First-principles data

PdPtSi [F-43m, cubic]; LDA (remark: without LO-TO splitting); highest-frequency Γ mode without LO–TO splitting 339 cm^-1
η-Mn3N2 [I4/mmm], +3% biaxial strain in the (001) plane; HSE06; volume 11.9 A^3/atom
ordered Sn0.2Si0.8 [Imm2, orthorhombic]; HLE16; calculated direct gap Eg,dir 1.253 eV
SbLaO3 [R3m, rhombohedral]; PBEsol; hole effective mass (harmonic mean over directions) 1.306 mₑ; G_Hill 14.07 GPa; Young's modulus E in the Hill approximation 38.65 GPa; Γ-point frequency of the computational cell's topmost phonon branch 687.1 cm^-1; Poisson's ratio (Hill) 0.373; longitudinal wave velocity of the polycrystalline aggregate 3.724 km/s
ordered Mg0.8Zn0.2Se [R3m, rhombohedral], at 3 GPa; HSE06; calculated direct gap Eg,dir 3.208 eV
AlCaF6 [Fm-3m, cubic], -0.75% [111] uniaxial strain; HSE06; volume 16.6 A^3/atom
ordered AlP0.5As0.25Sb0.25 [I-42m, tetragonal]; PET-OMAD-S (machine-learned potential); E_f -0.39 eV/atom
CaPt3Si [I4mm]; mBEEF; density of states N(E) averaged over approximately EF ± 0.2 eV 0.222 states/eV per atom
BClBrI [P21/m, monoclinic], at 1 GPa; HSE06+D3; volume 31.0 A^3/atom
ordered Cs1.5Rb0.5CuP [Pm, monoclinic]; r2SCAN; mass per unit volume 4.342 g cm⁻³; average nearest-neighbour interatomic distance 2.892 Å; lattice constant a 6.317 Å; lattice constant b 6.244 Å; lattice constant c 7.005 Å; β (conventional cell) 111.3 °
Al4GeAs2Se [I-42m, tetragonal]; MACE-MPA-0+D3(BJ) (machine-learned potential); incompressibility 81 GPa
InAcSrO4 [I4mm, tetragonal]; SevenNet-0+D3(BJ) (machine-learned potential); incompressibility 125 GPa
Hf3MgN4 [Pm-3m, cubic], strained +1.2% in shear between [001] and [110]; r2SCAN; density of states N(E) averaged over approximately EF ± 0.2 eV 0.143 states/eV per atom; energy relative to the unstrained structure 0.885 meV atom⁻¹; shear stress σs 2.115 GPa
ReTiSSe3 [P3m1, trigonal]; PBEsol; density of states N(E) averaged over approximately EF ± 0.2 eV 0.728 states/eV per atom; DOS spin polarization near EF 24.14 %; largest local spin magnetic moment μ_spin 0.267 μ_B
Ta2Ni2Ga [Cmmm]; r2SCAN; mass per unit volume 12.95 g cm⁻³; average nearest-neighbour interatomic distance 2.519 Å; lattice constant a 4.091 Å; lattice constant b 12.42 Å; lattice constant c 2.770 Å; mean distance d_avg of the 13 nearest atoms from the Ta site 2.770 Å
c-boron nitride, +0.5% isotropic strain within the (111) plane; PBEsol; energy relative to the unstrained structure 0.914 meV atom⁻¹; mean in-plane stress σ∥ (positive = tensile) 5.187 GPa
ordered CaC2N2Se1.5S0.5 [P1, triclinic]; HSE06; calculated energy band gap 4.13 eV
TiRbFrCl6 [F-43m, cubic]; DD-r2SCANH; calculated direct gap Eg,dir 5.281 eV
Ti2V2CN3 [Cmmm]; PBEsol; incompressibility 308 GPa
ordered In0.2Ga0.2Al0.6Sb [R3m, rhombohedral]; DD-RSH-CAM; calculated energy band gap 0.80 eV
Cs2KAlCl6 [Fm-3m]; optB88-vdW; E_f -2.18 eV/atom
Tl2AgAsTe2 [I-4m2, tetragonal]; r2SCAN; softest optical mode frequency at q = 0 (negative if unstable) 23.63 cm^-1
ordered InAs0.25P0.25Sb0.5 [I-4, tetragonal], -1% [001] uniaxial strain; PBEsol; softest optical mode frequency at q = 0 (negative if unstable) 42.94 cm^-1
BiLi4K2Sb [Pmm2, orthorhombic]; PBEsol; softest optical mode frequency at q = 0 (negative if unstable) 63.73 cm^-1